Computed values

## Cu2Sn3 (P-3m1)
PBEsol+D3(BJ) results
formation energy from the elements: 0.03 eV per atom

## LaCu2Al3 (P6/mmm)
r2SCAN+rVV10 results
formation energy from the elements: -0.48 eV per atom

## CuScCl4 (I-4)
vdW-DF-cx results
formation energy from the elements: -1.69 eV per atom

## PdIn2 (P4/mmm)
HSE06 results
remark: doubtful: it includes the strain energy of another functional's geometry
formation energy from the elements: -0.50 eV per atom

## LiGaSn (Fmmm)
PBEsol results
formation energy from the elements: -0.15 eV per atom

## LaNbO4 (C2/m)
r²SCAN results
formation energy from the elements: -3.27 eV per atom

## Bi2Te3 (Pnma)
rVV10 results
formation energy from the elements: -0.17 eV per atom
experiment: Bi2Te3 (R-3m): formation enthalpy -78.2 kJ/mol

## GeTiO3 (P21/m)
rVV10 results
formation energy from the elements: -2.42 eV per atom

## MnAu4 (I4/m)
r2SCAN+rVV10 results
formation energy from the elements: -0.21 eV per atom

## HfZr2GeO8 (Cmm2)
SevenNet-l3i5 (machine-learned potential) results
formation energy from the elements: -2.88 eV per atom

## ZrTiMoLi (F-43m)
PBEsol results
formation energy from the elements: 0.10 eV per atom

## Li2ReBr5Cl (P1)
rVV10 results
remark: not the ground state
formation energy from the elements: -1.17 eV per atom

## beta-Sb2O3
r2SCAN+D3(BJ) results
remark: doubtful: it includes the strain energy of another functional's geometry
formation energy from the elements: -1.42 eV per atom
experiment: formation enthalpy -709 kJ/mol (α, orthorhombic)

## Mg2YCo2 (I4/mmm)
HSE06 results
formation energy from the elements: -0.01 eV per atom

## PtAgCu2 (I4/mmm)
PET-MAD-S 1.6 (machine-learned potential) results
formation energy from the elements: -0.05 eV per atom

## Y4MgAg (P4/mmm)
r2SCAN+SOC results
formation energy from the elements: -0.12 eV per atom

## Pb2AuI7 (P-1)
SG4 results
formation energy from the elements: -0.52 eV per atom

## Pd5SnAs (P4/mmm)
r²SCAN results
formation energy from the elements: -0.49 eV per atom

## SrPdZn4 (F-43m)
MS0 results
formation energy from the elements: -0.28 eV per atom

## Ga7P3Bi3Sb (R3m)
SevenNet-l3i5 (machine-learned potential) results
formation energy from the elements: -0.10 eV per atom

## Hf2CSb (R-3m)
PET-OMat-S (machine-learned potential) results
formation energy from the elements: -0.72 eV per atom

## Mo2TiTe6 (R-3)
HSE06 results
remark: doubtful: it includes the strain energy of another functional's geometry
formation energy from the elements: -0.33 eV per atom

## Si2GeO6 (Cc)
PBEsol results
formation energy from the elements: -2.44 eV per atom

## HfPtSi (Pnma)
PET-OMAD-S (machine-learned potential) results
formation energy from the elements: -1.17 eV per atom

## InGa4AlSb6 (P3m1)
PET-OMAD-S (machine-learned potential) results
formation energy from the elements: -0.10 eV per atom

## MgCdPd3Si (R3m)
MACE-MPA-0 (machine-learned potential) results
formation energy from the elements: -0.57 eV per atom

## BaMg2AsSb (P3m1)
PBEsol results
formation energy from the elements: -0.85 eV per atom

## In2B3P2Sb3 (Imm2)
r²SCAN results
formation energy from the elements: 0.21 eV per atom

## InNbO3 (P4mm)
r²SCAN results
remark: doubtful: it relaxed to a cell whose proportions differ from the given one's by over 8%
formation energy from the elements: -2.25 eV per atom

## V2Ir3Ga (P4/mmm)
SevenNet-l3i5 (machine-learned potential) results
formation energy from the elements: -0.49 eV per atom

## TiCuZnGa (Pmmm)
MS-B86bl results
formation energy from the elements: -0.30 eV per atom

## MoSi2C3 (P3m1)
OFR2 results
formation energy from the elements: 0.07 eV per atom